Compound; Space group; System; Method; Remark; Result
Lu2Ni2In; Cmmm; axes labelled so that a is shorter than b; DFT (PBEsol); not checked against measurements; "squared Drude plasma frequency (ħω_p)² along a 29.6 eV²; (ħω_p,b)² 8.73 eV²; ħ²ω_p² (Drude, E ∥ c) 26.7 eV²"
Al2O3 (amorphous, 7.2 surface OH per nm²); -; "surface O atom (bonded to 2 Al, and to Al of the adsorbate; 2.2 Å below the adsorbate-free surface's top heavy atom) beside the adsorbed product of the step O-H* + AlMe3 → O-AlMe2* + CH4, surface coverage 0.90 nm⁻²"; r2SCAN+rVV10; "one small patch, and a learned potential made the glass; the surface is metastable, as it has a lower form; the product may have lower forms"; "distance from O to its nearest bonded Al neighbour 1.80 Å; largest bonded O–Al distance 1.87 Å; bond length between surface O and adsorbate Al 1.84 Å"
H interstitial near the HfO2–Ge(001) interface; -; 3.9 Å into the Ge from interface 1, the upper (001) face of Ge against HfO2, bonded to 1 Ge at charge +1, bonded to 1 Ge at charge -1; hybrid DFT (HSE06); "one site in one model; one charge is only metastable; includes a wider rearrangement of the stack; not converged with the cell's size; its depth differs with its charge; this method missed its lab check"; "thermodynamic transition level ε(+1/-1) relative to the valence band maximum of amorphous HfO2 3.46 eV; thermodynamic transition level (+1/-1), energy below the conduction band minimum of amorphous HfO2 2.10 eV"
NH2 on Mo(321) with 6.3 preadsorbed Br atoms per nm²; -; lateral cell area: 1.11 nm²; RPBE//rev-vdW-DF2; the same calculation in rev-vdW-DF2 missed its lab check on clean surfaces; "formation energy w.r.t. NH3(g) + H2(g) -0.61 eV; change in E_ads with respect to the pristine surface (positive = less strongly bound) 0.70 eV"
outward hopping of H atoms at the stepped (10-15) facet of Ru; -; H loading 9.9 atoms/nm² (10 per cell), one atom—the most weakly bound—moving from its preferred site 2.15–4.3 Å deep to its preferred site ≤ 2.15 Å deep, rest of the layer on the surface, without tunneling; rev-vdW-DF2 + harmonic transition-state theory; not checked against measurements; "log₁₀[k(200 °C)/s⁻¹] 4.9; log₁₀[k(300 °C)/s⁻¹] 6.3; log₁₀[k(400 °C)/s⁻¹] 7.3"
baddeleyite (ZrO2); -; iron on the zirconium site (FeZr), N↑ − N↓ equivalent to 5 μB at q = +1 and 4 μB at q = 0; hybrid DFT (HSE06); "the spin is unsure; other motions may carry the capture; from an extrapolated curve; such barriers missed their lab check, and real ones can be far lower"; E_b (Marcus), electron capture, q = +1 2.28 eV
TiSi2; Cmcm; Au dissolved, element-rich limits at μ_i = μ_i(pure element) or where a vacancy formation energy reaches zero, other compounds neglected; DFT (r2SCAN); not checked against measurements; "Q_int (equilibrium, Ti-rich, from the most stable site) 5.93 eV; Q_int (equilibrium, Si-rich, from the most stable site) 5.22 eV"
zircon-type ZrSiO4; -; hafnium hopping between interstitial positions, path: the lowest for long-range travel along one line, charge +4; DFT (r2SCAN); "a rival form or path lies close; it may have changed its form; not checked against measurements"; hopping barrier for (001) biaxial strain of +2% 0.376 eV
4H-SiC; P63mc; Cl on C's site next to P on Si's site, 4H polytype, charge +1, spin 1/2, on the hexagonal site of C and the hexagonal site of Si, about Cs symmetry, nucleus: P with 3 C at 1.81 Å and 3 Si at 2.47 Å, part of the defect, 4.25 Å from the atom with the most spin; hybrid DFT (HSE06); "rough, as it's sensitive to the k-mesh; the isotropic part lacks core polarization"; "smallest-magnitude principal value of the ³¹P hyperfine tensor 6.50 MHz; intermediate-magnitude principal value of the ³¹P hyperfine tensor 6.52 MHz; ³¹P HFC A_zz (principal value of largest magnitude) 6.97 MHz"
hexagonal La2O3; P-3m1; hafnium on the lanthanum site neighboring a vacant oxygen site (HfLa–VO), charge 0, spin 1/2, on the O site with 4 La at a mean 2.39 Å, about Cs symmetry, nucleus: Hf with 4 O at 2.04 to 2.19 Å, part of the defect, 3.49 Å from the atom with the most spin; hybrid DFT (HSE06); this charge is never the stable one; "N↑ − N↓ in the atom's Voronoi cell 0.074 electrons; spin-up minus spin-down s occupation in the atom's PAW sphere -0.003 electrons; integrated p spin density inside the atomic PAW sphere 0.002 electrons; d contribution to the site's PAW-sphere spin magnetisation 0.031 electrons"
(Ca, Ti) co-doped layered hexagonal AlN with 16.7% Ca and 16.7% Ti on the cation sites, layers held flat; -; pinned to the wurtzite polymorph's (0001) surface mesh, biaxial in-plane strain of +1%, cation disorder from a single Al32Ca8Ti8N48 SQS; DFT (r2SCAN); not checked against measurements; "a-axis lattice parameter 3.287 Å; lattice parameter c 4.515 Å"
Pd2Si; P-62m; zinc diffusing by the vacancy mechanism, on the Pd sublattice, in a pair with one Pd vacancy; RPBE on r2SCAN geometries; not checked against measurements; binding energy of the solute–vacancy pair (positive values mean binding) 0.05 eV
wurtzite AlN; P63mc; Y on Al's site next to Zr on Al's site, charge 0, spin 1/2, about Cs symmetry, nucleus: Al with 4 N at 1.82 to 1.91 Å, 3.29 Å from the atom with the most spin, mean of 2 alike; hybrid DFT (HSE06); the isotropic part lacks core polarization; "isotropic ²⁷Al HFCC 3.70 MHz; ²⁷Al dipolar hyperfine coupling b (A_∥ = a_iso + 2b) 0.94 MHz"
indium zinc oxide (amorphous, 1 In per 2 Zn); -; "O atom (bonded to 3 In and 1 Zn; 3.52 Å from the defect) at interstitial H (charge +1; as a hydroxyl; nearest metals Zn at 2.3 Å, In at 2.5 Å, In at 2.6 Å, In at 2.8 Å and In at 2.9 Å)"; LAK on r2SCAN geometries; "such values missed their lab check; a learned potential made the glass; the sign means little, as η is near 1"; ¹⁷O QCC (C_Q) 1.78 MHz
pre-reaction complex of the gas-phase insertion SiCl(CH3)3 + GeH2 → CH3Si(CH3)2GeH2Cl; -; singlet spin state; ωB97M-V//ωB97X-D3(BJ); not checked against measurements; ΔH_298 with respect to the isolated reactants -41.3 kJ/mol
the reaction IrF6* → IrF5* + F* on Ir(111) precovered with 4.8 C2H5 per nm²; -; 1.03 nm² cell; rev-vdW-DF2; this method missed its lab check on clean surfaces' barriers; "E_a from the adsorbed reactant 0.68 eV; transition-state energy relative to the gas-phase reactant -1.70 eV; ΔE_TS relative to the clean surface (gas-phase reference for both) 0.47 eV"
gas-phase oxidative addition NbCp(CO)3 + H2O → NbHCp(OH)(CO)3; -; -; ωB97M-V//ωB97X-D3(BJ); -; "Eckart tunneling coefficient of the highest-lying transition state at 100 °C 3.4; Eckart tunneling coefficient of the highest-lying transition state at 200 °C 2.1; Eckart tunneling coefficient of the highest-lying transition state at 300 °C 1.7; Eckart tunneling coefficient of the highest-lying transition state at 400 °C 1.4"
amorphous In-Ga-Zn oxide (In:Ga:Zn = 2:3:1); -; "Ga atom (neighbours O at 1.85, 1.86 and 1.87 Å; H at 1.62 Å; nearest metal Ga at 3.05 Å; 1.62 Å from the defect) at an O vacancy holding one H (charge +1; as H on metal; the missing O was bonded to 2 In and 2 Ga; nearest metals Ga at 1.9 Å, Ga at 2.2 Å, In at 2.4 Å, In at 2.4 Å and Zn at 3.5 Å)"; r2SCAN ΔSCF; "not checked against measurements; a learned potential made the glass; without the cell's charged background, about 0.2 eV higher per unit of positive charge"; gallium 2p core-level binding energy minus its mean value in the film without defects 0.67 eV
AlN in the flat-layer P6_3/mmc-type hexagonal structure (planarity imposed), 25% of cation sites occupied by Dy; -; fully relaxed Al36Dy12N48 supercell, one special quasi-random structure; DFT (PBEsol); not checked against measurements; "a-axis lattice parameter 3.463 Å; lattice parameter c 4.466 Å"
reconstructed amorphous SiO2 with F; -; one impact of a neutral 35 eV Ar atom, incident along the normal, aimed at a point 0.1 Å from the highest atom, which is F, on a line that passes 0.10 Å from F 0.8 Å above the top and 1.02 Å from Si 0.4 Å below the top, slab at 0 K, at the moment of the greatest force on the projectile; DFT (r2SCAN); "not checked against measurements; one trajectory, not a mean; a learned potential made the glass"; PE vs. resting slab + distant projectile 14.14 eV
hydrogenated amorphous silicon carbide (SiC:H) with 42% H (modelled as Si40C44H60); -; reaction Si-H + H2S → Si-SH + H2 of one molecule with one Si-H bond, at one 1.49 Å bond picked as typical, with the attacked Si bonded to 2 H and 2 C, and the leaving H to 1 Si; rev-vdW-DF2 on r2SCAN+rVV10 geometries; "not checked against measurements; the glass is a bond-switching model"; pre-reactive complex energy relative to the separated reactants (free molecule and empty glass) 0.33 eV
gaseous ZnMe(NHMe); -; name: methyl(methylamido)zinc; binary-encounter-Bethe (BEB) theory on G0W0 levels//ωB97X-D3(BJ); this method missed its lab check; maximum of the total ionization cross section σ_ion(E) for electron collisions 12.0 Å²
Si(100)-(2×1), with one H on each dimer atom; -; "band of the bend of CH bonded to two C and Hf (mixed with the C-C stretch of CH bonded to two C and Hf; the highest in wavenumber of 6 such; one mode per cell) at the reacting site after the step Si-H* + Hf(MeCp)2Me(OMe) → Si-Hf(MeCp)2(OMe)* + CH4, 1.2 nm² cell"; r2SCAN+rVV10; "not checked against measurements; the product may have lower forms"; IR intensity per cell with the field normal to the surface 0.0 km/mol
bare Rh(111); -; "surface Rh atom (bonded to 9 Rh, and to O of the adsorbate; level with the adsorbate-free surface's top heavy atom; one of 3 alike) beside the adsorbed product of the step H2O → OH* + H* (H2O dissociates at a bond to H), coverage 1.01 per nm²"; PBEsol ΔSCF on r2SCAN+rVV10 geometries; the product may have lower forms; "binding energy of the Rh 3d5/2 photoemission line (zero at the Fermi level, calibrated using one measured line) 306.93 eV; ΔBE(Rh 3d5/2) vs. the substrate peak -0.29 eV"